Calculated properties

amorphous SiO2 film surface with an areal OH density of 4.1/nm², tetrakis(dimethylamido)hafnium adsorbed on a full inhibitor layer of 2,2,6,6-tetramethyl-3,5-heptanedione (enol) (bound by Hthd + OH* → C11H19O2* + H2O; 1.4 per nm²), in-plane cell area 1.45 nm² by transition-state theory on optB88-vdW//r2SCAN+rVV10 (remark: not checked against measurements; one patch of a glass that a learned potential made; the reference layer relaxed to a lower form; the slab has a lower form; with estimated vibrations) -> Arrhenius activation energy of molecular desorption at 250 °C 1.05 eV, log10 of the rate constant for non-dissociative desorption in s⁻¹ at 150 °C 6.6, log10 of the rate constant for non-dissociative desorption in s⁻¹ at 250 °C 9.0, log10 of the rate constant for non-dissociative desorption in s⁻¹ at 350 °C 10.6
bare C54-TiSi2(001) slab, tetrakis(tert-butoxo)hafnium adsorbed, in-plane cell area 1.57 nm² by transition-state theory on optB88-vdW//r2SCAN+rVV10 (remark: not checked against measurements; the slab has a lower form) -> Arrhenius activation energy of molecular desorption at 250 °C 3.48 eV, log10 of the rate constant for non-dissociative desorption in s⁻¹ at 150 °C -16.9, log10 of the rate constant for non-dissociative desorption in s⁻¹ at 250 °C -9.0, log10 of the rate constant for non-dissociative desorption in s⁻¹ at 350 °C -3.6, log10 of the rate constant for non-dissociative desorption in s⁻¹ at 450 °C 0.2
amorphous Si3N4 surface with 4.3 NH2 nm⁻² and 4.3 NH nm⁻², bis(cyclopentadienyl)dimethylhafnium adsorbed on a full inhibitor layer of acetic acid (bound by AcOH + NH2* → C2H3O2* + NH3; 4.3 per nm²), in-plane cell area 1.16 nm² by transition-state theory on optB88-vdW//r2SCAN+rVV10 (remark: not checked against measurements; one patch of a glass that a learned potential made; the slab has a lower form; with estimated vibrations) -> Arrhenius activation energy of molecular desorption at 250 °C 0.96 eV, log10 of the rate constant for non-dissociative desorption in s⁻¹ at 150 °C 6.3, log10 of the rate constant for non-dissociative desorption in s⁻¹ at 250 °C 8.5, log10 of the rate constant for non-dissociative desorption in s⁻¹ at 350 °C 10.0
amorphous Al2O3 film surface with an areal OH density of 7.2/nm², acetone adsorbed, in-plane cell area 1.11 nm² by transition-state theory on rev-vdW-DF2//r2SCAN+rVV10 (remark: not checked against measurements; includes a surface proton's move; one patch of a glass that a learned potential made; the slab has a lower form) -> Arrhenius activation energy of molecular desorption at 250 °C 0.91 eV, log10 of the rate constant for non-dissociative desorption in s⁻¹ at 150 °C 7.0, log10 of the rate constant for non-dissociative desorption in s⁻¹ at 250 °C 9.1, log10 of the rate constant for non-dissociative desorption in s⁻¹ at 350 °C 10.5, log10 of the rate constant for non-dissociative desorption in s⁻¹ at 450 °C 11.5
amorphous TiO2 film surface with an areal OH density of 4.1/nm², acetylacetone (enol) adsorbed, in-plane cell area 1.46 nm² by transition-state theory on optB88-vdW//r2SCAN+rVV10 (remark: not checked against measurements; one patch of a glass that a learned potential made) -> Arrhenius activation energy of molecular desorption at 250 °C 1.10 eV, log10 of the rate constant for non-dissociative desorption in s⁻¹ at 150 °C 5.3, log10 of the rate constant for non-dissociative desorption in s⁻¹ at 250 °C 7.9, log10 of the rate constant for non-dissociative desorption in s⁻¹ at 350 °C 9.5, log10 of the rate constant for non-dissociative desorption in s⁻¹ at 450 °C 10.7
native-oxide model for ruthenium consisting of a disordered RuO2 layer on Ru(0001) with 3.8 OH per square nanometre, butanethiol adsorbed, in-plane cell area 1.57 nm² by transition-state theory on rev-vdW-DF2//r2SCAN+rVV10 (remark: not checked against measurements; its electronic state is in doubt; one patch of a glass that a learned potential made) -> Arrhenius activation energy of molecular desorption at 250 °C 1.37 eV, log10 of the rate constant for non-dissociative desorption in s⁻¹ at 150 °C 2.4, log10 of the rate constant for non-dissociative desorption in s⁻¹ at 250 °C 5.5, log10 of the rate constant for non-dissociative desorption in s⁻¹ at 350 °C 7.6, log10 of the rate constant for non-dissociative desorption in s⁻¹ at 450 °C 9.1
hydroxylated hexagonal La2O3(0001), with 10.0 OH per nm², (dimethylamino)trimethylsilane adsorbed, 1.20 nm² cell by transition-state theory on HSE06-D3(BJ)//r2SCAN+rVV10 (remark: not checked against measurements; the slab has a lower form; the surface has many forms, and lower ones may exist) -> Arrhenius activation energy of molecular desorption at 250 °C 0.86 eV, log10 of the rate constant for non-dissociative desorption in s⁻¹ at 150 °C 7.8, log10 of the rate constant for non-dissociative desorption in s⁻¹ at 250 °C 9.7, log10 of the rate constant for non-dissociative desorption in s⁻¹ at 350 °C 11.1, log10 of the rate constant for non-dissociative desorption in s⁻¹ at 450 °C 12.0
pristine W(110), tetrakis(ethylmethylamido)hafnium adsorbed on a full inhibitor layer of bis(dimethylamino)dimethylsilane (bound by SiMe2(NMe2)2 → SiC4H12N* + C2H6N*; 1.3 per nm²), less one molecule per cell,, in-plane cell area 1.48 nm² by transition-state theory on r2SCAN+rVV10 (remark: not checked against measurements; with estimated vibrations) -> Arrhenius activation energy of molecular desorption at 250 °C 2.38 eV, log10 of the frequency factor for molecular desorption in s⁻¹ at 250 °C 24.1, log10 of the rate constant for non-dissociative desorption in s⁻¹ at 150 °C -4.3, log10 of the rate constant for non-dissociative desorption in s⁻¹ at 250 °C 1.2, log10 of the rate constant for non-dissociative desorption in s⁻¹ at 350 °C 4.9
hydroxylated monoclinic ZrO2(-111), with 4.5 bridging OH per nm², HfCl4 adsorbed on a full inhibitor layer of butylphosphonic acid (bound by BuPO3H2 + OH* → PC4H10O3* + H2O; 4.5 per nm²), 1.33 nm² cell by transition-state theory on r2SCAN+rVV10 (remark: not checked against measurements; the reference layer relaxed to a lower form; with estimated vibrations) -> Arrhenius activation energy of molecular desorption at 250 °C 1.31 eV, log10 of the frequency factor for molecular desorption in s⁻¹ at 250 °C 17.3, log10 of the rate constant for non-dissociative desorption in s⁻¹ at 150 °C 1.6, log10 of the rate constant for non-dissociative desorption in s⁻¹ at 250 °C 4.7, log10 of the rate constant for non-dissociative desorption in s⁻¹ at 350 °C 6.7
pristine Pt(111), dimethylbis(methylcyclopentadienyl)hafnium adsorbed, in-plane cell area 1.07 nm² by transition-state theory on optB88-vdW//r2SCAN+rVV10 (remark: not checked against measurements; a lower, reacted state exists; its electronic state is in doubt) -> Arrhenius activation energy of molecular desorption at 250 °C 1.75 eV, log10 of the rate constant for non-dissociative desorption in s⁻¹ at 150 °C -1.0, log10 of the rate constant for non-dissociative desorption in s⁻¹ at 250 °C 3.0, log10 of the rate constant for non-dissociative desorption in s⁻¹ at 350 °C 5.7, log10 of the rate constant for non-dissociative desorption in s⁻¹ at 450 °C 7.6
pristine Ru(0001), (cyclopentadienyl)tris(dimethylamido)hafnium adsorbed on a full inhibitor layer of trichloro(propyl)silane (bound by Si(nPr)Cl3 → SiC3H7Cl* + 2 Cl*; 1.3 per nm²), less one molecule per cell,, in-plane cell area 1.57 nm² by transition-state theory on optB88-vdW//r2SCAN+rVV10 (remark: not checked against measurements; the inhibitors move aside, over an unknown barrier; with estimated vibrations) -> Arrhenius activation energy of molecular desorption at 250 °C 3.07 eV, log10 of the rate constant for non-dissociative desorption in s⁻¹ at 150 °C -12.7, log10 of the rate constant for non-dissociative desorption in s⁻¹ at 250 °C -5.7, log10 of the rate constant for non-dissociative desorption in s⁻¹ at 350 °C -1.0
amorphous HfO2 with 6.7 OH per nm², methanethiol adsorbed, 1.19 nm² cell by transition-state theory on ωB97M-V//r2SCAN+rVV10 (remark: not checked against measurements; one patch of a glass that a learned potential made) -> Arrhenius activation energy of molecular desorption at 250 °C 0.77 eV, log10 of the rate constant for non-dissociative desorption in s⁻¹ at 150 °C 7.2, log10 of the rate constant for non-dissociative desorption in s⁻¹ at 250 °C 8.9, log10 of the rate constant for non-dissociative desorption in s⁻¹ at 350 °C 10.1, log10 of the rate constant for non-dissociative desorption in s⁻¹ at 450 °C 11.0
hydroxylated rutile SnO2(110), with 4.7 terminal OH and 4.7 bridging OH per nm², (dimethylamino)trimethylsilane adsorbed, in-plane cell area 1.29 nm² by transition-state theory on optB88-vdW//r2SCAN+rVV10 (remark: not checked against measurements; a lower, reacted state exists; sensitive to the slab's thickness) -> Arrhenius activation energy of molecular desorption at 250 °C 0.82 eV, log10 of the rate constant for non-dissociative desorption in s⁻¹ at 150 °C 8.0, log10 of the rate constant for non-dissociative desorption in s⁻¹ at 250 °C 9.8, log10 of the rate constant for non-dissociative desorption in s⁻¹ at 350 °C 11.1, log10 of the rate constant for non-dissociative desorption in s⁻¹ at 450 °C 12.0
clean (100)-oriented TiN surface, tricarbonyl(1,3-cyclohexadiene)ruthenium adsorbed, in-plane cell area 1.16 nm² by transition-state theory on rev-vdW-DF2//r2SCAN+rVV10 (remark: not checked against measurements) -> Arrhenius activation energy of molecular desorption at 250 °C 1.05 eV, log10 of the rate constant for non-dissociative desorption in s⁻¹ at 150 °C 7.8, log10 of the rate constant for non-dissociative desorption in s⁻¹ at 250 °C 10.2, log10 of the rate constant for non-dissociative desorption in s⁻¹ at 350 °C 11.8, log10 of the rate constant for non-dissociative desorption in s⁻¹ at 450 °C 13.0
amorphous WO3, OH coverage 4.1 nm⁻² (native WOx model), MoOCl4 adsorbed, in-plane cell area 1.46 nm² by transition-state theory on r2SCAN+rVV10 (remark: not checked against measurements; one patch of a glass that a learned potential made) -> Arrhenius activation energy of molecular desorption at 250 °C 0.87 eV, log10 of the frequency factor for molecular desorption in s⁻¹ at 250 °C 17.1, log10 of the rate constant for non-dissociative desorption in s⁻¹ at 150 °C 6.7, log10 of the rate constant for non-dissociative desorption in s⁻¹ at 250 °C 8.7, log10 of the rate constant for non-dissociative desorption in s⁻¹ at 350 °C 10.0, log10 of the rate constant for non-dissociative desorption in s⁻¹ at 450 °C 11.0
bare Mo(110), pentanenitrile adsorbed, 1.12 nm² cell by transition-state theory on r2SCAN+rVV10 -> Arrhenius activation energy of molecular desorption at 250 °C 3.74 eV, log10 of the frequency factor for molecular desorption in s⁻¹ at 250 °C 18.8, log10 of the rate constant for non-dissociative desorption in s⁻¹ at 150 °C -25.8, log10 of the rate constant for non-dissociative desorption in s⁻¹ at 250 °C -17.3, log10 of the rate constant for non-dissociative desorption in s⁻¹ at 350 °C -11.5, log10 of the rate constant for non-dissociative desorption in s⁻¹ at 450 °C -7.4